Simulation summary

Calculations on BPt₃Re (space group P3̄m1, no. 164) with r2SCAN yield a density of 19.40 g/cm³, an energy above competing phases of 93 meV/atom and a cohesive energy of 6.32 eV/atom.

Calculations on strontium hafnium sulfide (SrHfS₃) (space group Pm3̄m, no. 221) with r2SCAN yield a formation energy of -1.95 eV per atom.

With r2SCAN, we obtain for AlS₂Tl (space group I4/mcm, no. 140) a formation energy of -1.02 eV per atom.

Calculations on sodium cuprate(III) (NaCuO₂) (space group Cmcm, no. 63) with BEEF-vdW yield a density of 3.51 g/cm³.

With r2SCAN, we obtain for TlScF4 (space group C2/c) an electronic permittivity by r2SCAN of 2.90.

With r2SCAN, we obtain for AlSbZr(001) surface (space group P4/nmm, no. 129) a surface energy of 0.43 J/m².

Calculations on silver tungsten sulfide (Ag₂WS₄) (space group I4̄2m, no. 121) with r2SCAN yield a density of 4.91 g/cm³, an energy above competing phases of 63 meV/atom and a cohesive energy of 4.03 eV/atom.

With the study of a defect (r²SCAN+rVV10, against HSE06's band edges, with one trapped carrier's self-interaction removed), we obtain for the Na_Sr defect in Se₄SiSr₂ (space group Pnma, no. 62) a defect's formation energy in mid-gap, under the growth that favours it of -0.06 eV.

With VASP (PBEsol), we obtain for GaAs with 10% GaP, doped with 10^18.85 cm⁻³ Be, grown at 1000 °C with anion share 0.5 and 10^−1 bar of hydrogen, annealed at 475 °C a log10 of the holes per cm³ of 18.85.

With r2SCAN, we obtain for N₂OTi₂ (space group C2/c, no. 15) a calculated least direct gap of 1.40 eV.

Calculations on Al₂₆Mn₁₆Pb₅ (space group P4/mmm, no. 123) with r2SCAN (remark: the magnetic order is undecided) yield a largest atomic moment of 3.12 μB, a magnetisation of 0.00 T, a size of the spin polarisation at Fermi level of 0.0 % and a lead of parallel spins over the best other order of -23 meV per magnetic atom.

With r²SCAN+rVV10, we obtain for CdGeHgS₄ (space group I4̄, no. 82) a formation energy of -0.46 eV per atom.

Calculations on the (13-1) surface of VOF3 (space group Cc) with r²SCAN+rVV10 yield a surface energy of 0.24 J/m².

Calculations on PPd₄(131) surface (space group Cmmm, no. 65) with r2SCAN yield a work function of 5.00 eV.

Calculations on IrNaS₂ (space group R3̄m, no. 166) with HSE06 yield a calculated band gap of 2.16 eV.

Calculations on AlF₆LiMg (space group P312, no. 149) with r2SCAN yield a formation energy of -3.69 eV per atom.